DFT (PBE) run on Na2BrF (space group P4/mmm), (110) surface, 8.4 Å film finished: E_vac − E_VBM = 6.49 eV
DFT (PBEsol) run on NbMo2, (10-10) film, about 12 Å thick ({211} on the underlying cubic axes) finished: E_vac − EF = 4.04 eV
GFN1-xTB (tight binding) run on TaW2ZrSeS7 (space group Pm) (remark: doubtful: it relaxed to a cell whose proportions differ from the given one's by over 8%) finished: calculated VBM–CBM gap = 0.00 eV
SevenNet-0 (machine-learned potential) run on monoclinic Hf2Zr4C3N3 (space group C2/m, #12) finished: volume per atom = 12.5 Å3/atom
DFT (PBE) run on trigonal ordered Ge0.75Si0.25 (space group P3m1, #156), neutral Si-on-Ge antisite defect (Si_Ge) (next to 3 Ge and 1 Si), 36-atom cell finished: average displacement of first-nearest-neighbor atoms away from the defect site = -0.043 Å, maximum atomic displacement in the host lattice = 0.048 Å
DFT (PBE) run on monoclinic ordered Si0.5Ge0.5 (space group Cm, #8), neutral interstitial H atom (H_i), 32-atom cell, Ge-rich (remark: doubtful: it includes the strain energy of another functional's geometry) finished: E_form = 1.69 eV
DFT (PBEsol) run on BiBr3, freestanding sheet finished: electron affinity (EA) = 4.20 eV
DFT (r2SCAN) run on monoclinic Li4As3PSe8 (space group Cm, #8) finished: calculated VBM–CBM gap = 0.38 eV
SCAN run on FeOCl-type TiNI, freestanding sheet, 2 layers finished: electron affinity (EA) = 5.40 eV
DFT (PBE) run on CsCl-type VMn(110) surface, 8.1 Å film (remark: doubtful) finished: E_vac − EF = 4.74 eV
DFT (PBEsol) run on tetragonal Zr4CP4(100) surface (space group I4/mmm, #139), 6.9 Å film finished: E_vac − EF = 4.15 eV
DFT (r2SCAN) run on TaWMoN3 (space group R3), neutral C interstitial, 24-atom cell, from the pure elements (remark: doubtful) finished: E_form = 3.82 eV
PW91 run on ordered Sn0.5Ge0.5Se2, freestanding sheet finished: E_vac − E_VBM = 5.88 eV
DFT (PBEsol) run on tetragonal Al (space group I4/mmm, #139) finished: bulk modulus = 82 GPa; vs experiment: Al (Fm-3m): bulk modulus = 75 GPa (adiabatic)
PBEsol+D3(BJ) run on rhombohedral InGaAl3N5 (space group R3m, #160), substitutional Zn impurity at the In site (Zn_In), 1 in 4 (remark: doubtful: it includes the strain energy of another functional's geometry) finished: substitution energy E_sub = 0.18 eV
DFT (PBE) run on trigonal HgZnTeSe (space group P3m1, #156) finished: a = 4.363 Å, cell length c = 7.277 Å, density = 6.541 g cm⁻³, average nearest-neighbor distance ⟨dNN⟩ = 2.643 Å, mean separation ⟨d⟩ between tellurium and its 4 closest neighbors = 2.775 Å
DFT (PBEsol) run on arsenopyrite (FeAsS), (001)-oriented surface, 10.5 Å film (remark: doubtful) finished: E_vac − EF = 4.87 eV
DFT (PBEsol) run on hexagonal ordered FeSe0.5Te0.5(11-20) surface (space group P-6m2, #187), 5.8 Å film finished: calculated VBM–CBM gap = 0.00 eV
r²SCAN+SOC run on tetragonal Hf2TiCN2 (space group I4/mmm, #139) finished: volume per atom = 11.3 Å3/atom
DFT (LDA) run on monoclinic AgSbBr4 (space group P2/m, #10) (remark: doubtful: it includes the strain energy of another functional's geometry) finished: formation enthalpy = -0.74 eV/atom
HSE06@PBE run on Pb3SeTe2 (space group P-3m1), (11-20) surface, 9.1 Å film finished: E_vac − E_VBM = 5.11 eV
r²SCAN+D3(BJ) run on Al2B2PN3 (space group Fmm2) finished: formation enthalpy = -0.70 eV/atom
Stillinger-Weber (force field) run on Cd3Zn3Se3Te2S (space group Cm) finished: volume per atom = 26.5 Å3/atom
DFT (PBEsol) run on monoclinic ordered NiGe0.25Si0.75 (space group Pm, #6) finished: density of states within about 0.4 eV of the Fermi energy = 0.303 states/eV per atom
DFT (r2SCAN) run on hexagonal Nb2WMoS8 (space group P-6m2, #187), substitutional Sb impurity at the S site (Sb_S) (site 1 of 4), 1 in 24 (remark: doubtful: it includes the strain energy of another functional's geometry) finished: substitution energy E_sub = 2.45 eV
MS2 run on Al4BAs4Sb (space group P1), Ge substituting for Al (site 1 of 4), 1 in 12 (remark: doubtful: it includes the strain energy of another functional's geometry) finished: substitution energy E_sub = 1.48 eV
DFT (PBEsol) run on Hf2CSi (space group Imm2), (100) surface, 6.2 Å film finished: calculated VBM–CBM gap = 0.00 eV
optB88-vdW run on NbMo3S8 (space group Pmm2), P substituting for S (site 3 of 4), 12.5% P (remark: doubtful) finished: density of states within about 0.4 eV of the Fermi energy = 0.399 states/eV per atom
rSCAN run on β-LiAl finished: density of states within about 0.4 eV of the Fermi energy = 0.135 states/eV per atom
DFT (r2SCAN) run on orthorhombic MoB4(110) surface (space group Immm, #71), 10.1 Å film finished: γ_surf = 2.09 J/m2
DFT (PBEsol) run on Sc2VN3 (space group P-3m1) (remark: doubtful: it includes the strain energy of another functional's geometry) finished: formation enthalpy = -1.79 eV/atom
DFT (PBE) run on tetragonal TiTaO4(100) surface (space group I-4m2, #119), 5.9 Å film finished: magnetic moment per atom = 0.05 μB/atom